DFT results

Within r2SCAN with HSE06 band edges, Zn on Cu's site in Ca3Cu2Zn2As4 (space group P-3m1) (in the growth that favours it most) is found to have a defect formation energy at mid-gap of 0.84 eV.

The (103) surface of BiInS3 (space group Pnma) (ending in S over 3 S, from the bulk band edges) was studied in r2SCAN+rVV10, where its electron affinity (EA) equals 4.88 eV.

A Hf_Ac center in AcCl3 (space group P63/m) (defect formation energy minimized over growth conditions) was studied in r2SCAN+rVV10 with HSE06 band edges (remark: further charges may be stable), where its charge-state +1 formation energy (E_F at the VB maximum) equals -1.99 eV, its charge-state 0 formation energy (E_F at the VB maximum) equals 1.98 eV, its charge-state -1 formation energy (E_F at the VB maximum) equals 7.46 eV, its charge-state -2 formation energy (E_F at the VB maximum) equals 13.52 eV and its charge-state -3 formation energy (E_F at the VB maximum) equals 20.01 eV.

A Si_P center in BaGe2P2 (space group P42mc) was studied in HSE06 hybrid DFT, where its acceptor level (-1/0) above E_v equals 0.56 eV and its acceptor level (-1/0) below E_c equals 0.69 eV.

Within r2SCAN meta-GGA, the Sr6Pt(CN2)2N3(110) surface (space group P21212) (Sr termination above N, Sr, N and N, from the bulk band edges) is found to have an ionization potential (IP) of 2.12 eV.

Within r2SCAN meta-GGA, a neutral V_C center in Y2SiO4(CO3) (space group P-1) (carbon chemical potential at its upper limit) is found to have a Δμ_tot of 0.0 μ_B.

Within HSE06 hybrid DFT, the Pb2O3(10-1) surface (space group P21/c) (O termination above O and O, from the bulk band edges) is found to have an ionization potential (IP) of 6.50 eV.

A S_i center in Ag3Cu3P2S8 (space group P1) was studied in DD-RSH-CAM, where its donor level (0/+1) above E_v equals 0.73 eV, its donor level (0/+1) below E_c equals 2.05 eV, its acceptor level (-1/0) above E_v equals 2.46 eV, its acceptor level (-1/0) below E_c equals 0.32 eV, its double acceptor level (-2/-1) above E_v equals 2.46 eV and its double acceptor level (-2/-1) below E_c equals 0.32 eV.

the YScZn2Sn2(10-14) surface (space group P63/mmc) (Zn termination above Sn) was studied in r2SCAN meta-GGA, where its surface energy σ equals 1.06 J/m2.

The (01-12) surface of Ba4O3 (space group R-3m) (ending in half a plane of O over Ba) was studied in r2SCAN+rVV10, where its vacuum work function equals 2.55 eV.

The (11-1) surface of CuTaO3 (space group C2/m) (ending in Cu over O) was studied in r2SCAN meta-GGA, where its surface energy σ equals 0.81 J/m2.

A Sn_Zn center in chalcopyrite ZnSnSb2 was studied in r2SCAN+rVV10 with HSE06 band edges (remark: further charges may be stable), where its number of singly occupied orbitals in the +2 charge state equals 0.00 and its number of singly occupied orbitals in the +1 charge state equals 1.

A Pb_C center in 4H-SiC (Wyck. 2b, frac. coords. 1/3 2/3 0.44) was studied in DD-RSH-CAM, where its triple donor level (+2/+3) above E_v equals 0.44 eV, its triple donor level (+2/+3) below E_c equals 2.92 eV, its double donor level (+1/+2) above E_v equals 0.78 eV, its double donor level (+1/+2) below E_c equals 2.57 eV, its donor level (0/+1) above E_v equals 1.26 eV and its donor level (0/+1) below E_c equals 2.10 eV.

Within r2SCAN with HSE06 band edges, an Al_Si center in NaSi (space group C2/c) (on the 8f position with (x, y, z) = (0.1, 0.46, 0.86)) (remark: further charges may be stable) is found to have a number of singly occupied orbitals in the +1 charge state of 0.00, a number of singly occupied orbitals in the 0 charge state of 1 and a number of singly occupied orbitals in the -1 charge state of 0.00.

S_i migration in rutile SnO2 (q=+2) was studied in r2SCAN meta-GGA (remark: this method missed its lab check), where its migration energy barrier in the [0 0 1] direction equals 1.29 eV.

the ScHf6N8(111) surface (space group Fm-3m) (half a layer of Hf termination above 4 N) was studied in r2SCAN meta-GGA, where its direction-averaged surface stress (tensile positive) equals -1.0 N/m.

Within HSE06 hybrid DFT, a random alloy of InN0.022Sb0.978 (space group F-43m) is found to have a calculated bandgap energy of 0.14 eV.

The (P_Si + V_Ge) complex in zinc-blende Si0.5Ge0.5 (ordered alloy) was studied in HSE06 hybrid DFT (remark: P_Si–v_Ge(-2) can rearrange into a lower defect; shallow levels aren't counted), where its lowest charge at which the defect is stable equals -2 e.

Within r2SCAN meta-GGA, the Ba2Pt2Ag(011) surface (space group Immm) (half a layer of Ag termination above Pt) is found to have a surface energy σ of 0.55 J/m2.

Within HSE06 hybrid DFT, the NaAuS4O14(10-1) surface (space group P21/c) (half a layer of O termination above O, S, 2 O, half a layer of O, S, half a layer of O, O, O, NaAu, O, S, O, O, 2 O, half a layer of O and S, from the bulk band edges) is found to have an ionization potential (IP) of 10.27 eV.

Within HSE06 hybrid DFT, the SrNi2F6(10-10) surface (space group P-31m) (half a layer of SrF2 termination above Ni, from the bulk band edges) is found to have an electron affinity (EA) of 1.31 eV.

Within HSE06 hybrid DFT, a Te_I center in RbI3 (space group Pnma) (4c site (0.13, 0.25, 0.54)) is found to have a transition level (-1/+1) above E_v of 1.15 eV and a transition level (-1/+1) below E_c of 1.43 eV.

Within r2SCAN meta-GGA, the ZnSc2S4 thiospinel(110) surface (half a layer of ScS2 termination above ZnScS2) is found to have an energy of occupied surface states above the valence band maximum of 0.21 eV and a direction-averaged surface stress (tensile positive) of -0.2 N/m.

Within r2SCAN meta-GGA, the (001) surface of La2Y3Pd2 (space group C2/m) (ending in Y over Pd) is found to have a surface energy σ of 0.99 J/m2.

Within HSE06 hybrid DFT, a Ru_i center in Dy2O3 (space group Ia-3) (remark: further charges may be stable) is found to have an emission linewidth at room temperature for hole capture by the +1 charge state of 0.76 eV.

A Mg_Zn center in Mg2ZnO3 (space group P-3m1) (defect formation energy minimized over growth conditions) was studied in r2SCAN with HSE06 band edges (remark: Its formation energy is below zero at every Fermi level, so either the crystal takes up this defect in bulk, or a competing phase that would limit it isn't listed), where its defect formation energy at mid-gap equals -0.33 eV.

Within HSE06 hybrid DFT, the (010) surface of C6H12Ga4O18P6 (space group P-1) (ending in Ga over O, from the bulk band edges) is found to have an ionization potential (IP) of 8.60 eV.

the BaAgSb(10-12) surface (space group P63/mmc) (AgSb termination above 2 Ba) was studied in r2SCAN+rVV10, where its calculated E_g(surface) equals 0.14 eV.

Within r2SCAN+rVV10, the ordered Hg0.5Cd0.5S(010) surface (space group Pna21) (HgCdS2 termination above HgCdS2) is found to have a surface energy σ of 0.43 J/m2.

A V_O center in orthorhombic perovskite CaZrO3 (4c site (0.46, 0.25, 0.61)) was studied in DD-RSH-CAM (remark: further charges may be stable), where its ZPL position for hole capture by a center of charge +1 equals 4.54 eV, its structural relaxation energy after a defect of charge +1 captures a hole equals 1.11 eV, its average vibrational quantum for hole capture by a center of charge +1 equals 58 meV, its lower bound on the Huang–Rhys factor S for hole capture in charge state +1 equals 19.0, its classical nonradiative hole-trapping barrier (defect charge +1 before capture) equals 2.66 eV and its PL peak position for radiative hole capture by the +1 charge state equals 3.43 eV.

A V_Al center in AlGeO3 (space group P-31m) was studied in HSE06 hybrid DFT, where its triple acceptor level (-3/-2) above E_v equals 2.15 eV and its triple acceptor level (-3/-2) below E_c equals 2.88 eV.

the α-NiMoO4(110) surface (half a layer of O termination above Mo, from the bulk band edges) was studied in HSE06 hybrid DFT, where its ionization potential (IP) equals 8.65 eV.